At the PBE level, lonsdaleite (carbon) (+2% (0001) biaxial strain, out-of-plane dimension fixed) shows a calculated smallest direct gap of 4.658 eV. In experiments on unstrained C (diamond, Fd-3m), the smallest direct gap is 7.4 eV (single crystal, 300 K, type IIa, optical).
According to r2SCAN+D4, AgAuMg6 (P4/mmm, No. 123) (67% unlike-species pairs, P4/mmm ordering) has a density of states within about 0.4 eV of the Fermi level of 0.311 states/eV per atom.